{"compound": "CoIrO6Pt", "space_group": "#163", "system": "temp. 600 K", "method": "r2SCAN+U", "lattice thermal conductivity within one 100 nm grain (a) [W/(m K)]": 4.8, "lattice thermal conductivity within one 100 nm grain (b) [W/(m K)]": 4.8, "lattice thermal conductivity within one 100 nm grain (c) [W/(m K)]": 2.5}